Computed values

ordered CsLiCdSe$_{1.5}$S$_{0.5}$ [C2] / PBEsol / low-frequency dielectric constant 10.7
kesterite-type MgCu$_{2}$SnSe$_{4}$, +4.5% shear deformation between [110] and [001] / MS0 / strain energy per atom 5.214 meV per atom / shearing stress (τ) 1.492 GPa